Simulation summary

When hexagonal GeMgN4Ti4 (space group P6_3/mmc) is calculated with r²SCAN, the compression modulus is 213 GPa.

When ZnAl2SnN4 (space group I-42m) is calculated with r²SCAN, the compression modulus is 181 GPa.

We ran r²SCAN on LiAl3Si6 (space group Pmma) and found that its compression modulus is 87 GPa.

We ran GGA-PBEsol on Ni2HgIn (space group Fm-3m) and found that its compression modulus is 146 GPa.

When monoclinic LiO5Pd4 (space group P2/m) is calculated with r²SCAN, the compression modulus is 145 GPa.

We ran r²SCAN on hexagonal Ni3N (nickel nitride) (space group P6_322) and found that its compression modulus is 222 GPa.

We ran r²SCAN on cubic CsO3U (space group Pm-3m) and found that its compression modulus is 143 GPa.

We ran r²SCAN on monoclinic AgGeSbSe3 (space group Cc) and found that its compression modulus is 27 GPa.

When BeGeB22As24 (space group P-42m) is calculated with r2SCAN+rVV10, the compression modulus is 136 GPa.

When monoclinic O4PuTl (space group P2_1/c) is calculated with r²SCAN, the compression modulus is 43 GPa.

We ran r²SCAN on trigonal BiO6SbSn (space group P312) and found that its compression modulus is 146 GPa.

When LiAlSiS4 (space group P-42c) is calculated with r2SCAN+rVV10, the compression modulus is 11 GPa.

We ran r²SCAN on cubic BeCoFeV (space group F-43m) and found that its compression modulus is 245 GPa.

We ran r2SCAN+rVV10 on tetragonal Cu3InS4 (space group I-42m) and found that its compression modulus is 86 GPa.

When cubic As3Ga4N (space group P-43m) is calculated with r²SCAN, the compression modulus is 88 GPa.

We ran r2SCAN+rVV10 on tetragonal GeTeTi (space group P4/nmm) and found that its compression modulus is 52 GPa.